Simulation summary

1. ScRhSn2 (Cmcm): r2SCAN mean Bader charge (Sc) 1.52 e, mean Bader charge (Rh) -1.24 e, mean Bader charge (Sn) -0.14 e
2. Cu2FeSiSe4 (I-42m): r2SCAN mean Bader charge (Cu) 0.43 e, mean Bader charge (Fe) 0.94 e, mean Bader charge (Si) 2.04 e, mean Bader charge (Se) -0.96 e
3. Sr3Cu4Si2 (C2/m): r2SCAN mean Bader charge (Sr) 1.28 e, mean Bader charge (Cu) -0.55 e, mean Bader charge (Si) -0.82 e
4. C6H4Cl2N2NiS (Pmma): r²SCAN+rVV10 mean Bader charge (Ni) 1.18 e, mean Bader charge (C) 0.16 e, mean Bader charge (N) -1.37 e, mean Bader charge (H) 0.09 e, mean Bader charge (S) 1.49 e, mean Bader charge (Cl) -0.63 e
5. C6H12F6N2OSi (P21): r²SCAN+rVV10 mean Bader charge (N) -1.19 e, mean Bader charge (H) 0.41 e, mean Bader charge (Si) 3.41 e, mean Bader charge (C) 0.09 e, mean Bader charge (O) -1.25 e, mean Bader charge (F) -0.86 e
6. LaHfNi2 (P4/mmm): r2SCAN mean Bader charge (La) 1.05 e, mean Bader charge (Hf) 1.46 e, mean Bader charge (Ni) -1.25 e
7. La7AgMn8O24 (Pm-3m): r²SCAN+U mean Bader charge (Ag) 0.69 e, mean Bader charge (La) 2.17 e, mean Bader charge (Mn) 1.86 e, mean Bader charge (O) -1.28 e
8. Y2NiRh (P4/mmm): r2SCAN mean Bader charge (Y) 1.56 e, mean Bader charge (Ni) -1.34 e, mean Bader charge (Rh) -1.78 e
9. Zr6CN (P-31c): r2SCAN mean Bader charge (Zr) 0.73 e, mean Bader charge (C) -2.35 e, mean Bader charge (N) -2.01 e
10. zinc diazide (C2): r2SCAN mean Bader charge (Zn) 1.30 e, mean Bader charge (N) -0.22 e
11. NaTlPuCl6 (P-31c): r²SCAN+U mean Bader charge (Na) 0.89 e, mean Bader charge (Tl) 0.82 e, mean Bader charge (Pu) 2.31 e, mean Bader charge (Cl) -0.67 e
12. Sr2Cu2In (C2/c): r2SCAN mean Bader charge (Sr) 1.27 e, mean Bader charge (Cu) -0.81 e, mean Bader charge (In) -0.92 e